{"formula": "Mg₂BaSb₂", "sg": "P3̄m1", "xc": "r2SCAN+rVV10", "modulus of elasticity in shear [GPa]": 28, "Young's modulus [GPa]": 68}
{"formula": "NaInC₂O₆", "sg": "R3̄", "xc": "r2SCAN", "modulus of elasticity in shear [GPa]": 36, "Young's modulus [GPa]": 91}
{"formula": "Mn2Ti3O8", "sg": "C2/m", "xc": "r2SCAN+U", "modulus of elasticity in shear [GPa]": 40, "Young's modulus [GPa]": 110}
{"formula": "MnBa₂Se₃", "sg": "Pnma", "xc": "r2SCAN+rVV10", "modulus of elasticity in shear [GPa]": 24, "Young's modulus [GPa]": 60}
{"formula": "Sb₈Se₃", "sg": "R3̄m", "xc": "r2SCAN+D4", "modulus of elasticity in shear [GPa]": 22, "Young's modulus [GPa]": 55}
{"formula": "FeMgCaNaSi₄O₁₂", "sg": "C2", "xc": "r2SCAN+U", "modulus of elasticity in shear [GPa]": 72, "Young's modulus [GPa]": 179}
{"formula": "Al₂CS", "sg": "R3̄m", "xc": "r2SCAN", "modulus of elasticity in shear [GPa]": 27, "Young's modulus [GPa]": 67}
{"formula": "Ga₂MgSc", "sg": "P4/mmm", "xc": "r2SCAN", "modulus of elasticity in shear [GPa]": 33, "Young's modulus [GPa]": 86}
{"formula": "ZnSr₂S₃", "sg": "Pnma", "xc": "PBEsol", "modulus of elasticity in shear [GPa]": 32, "Young's modulus [GPa]": 80}
{"formula": "Zn₂CdSe₃", "sg": "Cc", "xc": "r2SCAN", "modulus of elasticity in shear [GPa]": 24, "Young's modulus [GPa]": 63}
{"formula": "AlGa₄Sb₅", "sg": "Imm2", "xc": "r2SCAN+rVV10", "modulus of elasticity in shear [GPa]": 34, "Young's modulus [GPa]": 85}
{"formula": "Al4Te2Se3", "sg": "C2/m", "xc": "r2SCAN+rVV10", "modulus of elasticity in shear [GPa]": 31, "Young's modulus [GPa]": 80}
{"formula": "Sc₂La₂Si₂O", "sg": "I4/mmm", "xc": "PBEsol", "modulus of elasticity in shear [GPa]": 52, "Young's modulus [GPa]": 130}
{"formula": "GaNaCs₂F₆", "sg": "R3̄m", "xc": "r2SCAN", "modulus of elasticity in shear [GPa]": 20, "Young's modulus [GPa]": 52}
{"formula": "Gd3Co3Ga", "sg": "Cmcm", "xc": "r2SCAN", "modulus of elasticity in shear [GPa]": 22, "Young's modulus [GPa]": 60}
{"formula": "InHgCu₄", "sg": "F4̄3m", "xc": "r2SCAN", "modulus of elasticity in shear [GPa]": 29, "Young's modulus [GPa]": 81}
{"formula": "Sc₂S", "sg": "R3̄m", "xc": "r2SCAN", "modulus of elasticity in shear [GPa]": 35, "Young's modulus [GPa]": 91}
{"formula": "CdCu₂SiSe₃S", "sg": "Cm", "xc": "r2SCAN", "modulus of elasticity in shear [GPa]": 27, "Young's modulus [GPa]": 72}
{"formula": "MoBa₃O₆", "sg": "P2₁/c", "xc": "r2SCAN", "modulus of elasticity in shear [GPa]": 31, "Young's modulus [GPa]": 84}
{"formula": "Sn₄Co₈Y₃", "sg": "P6₃mc", "xc": "r2SCAN", "modulus of elasticity in shear [GPa]": 48, "Young's modulus [GPa]": 127}
{"formula": "1T-platinum diselenide", "sg": "P3̄m1", "xc": "r2SCAN+D4", "modulus of elasticity in shear [GPa]": 28, "Young's modulus [GPa]": 68}
{"formula": "In₅P₃Te₃", "sg": "Pmm2", "xc": "r2SCAN", "modulus of elasticity in shear [GPa]": 23, "Young's modulus [GPa]": 58}
{"formula": "PbGe₃", "sg": "P4̄m2", "xc": "r2SCAN", "modulus of elasticity in shear [GPa]": 33, "Young's modulus [GPa]": 81}
{"formula": "RhNi₂Ca₂", "sg": "Immm", "xc": "r2SCAN", "modulus of elasticity in shear [GPa]": 37, "Young's modulus [GPa]": 97}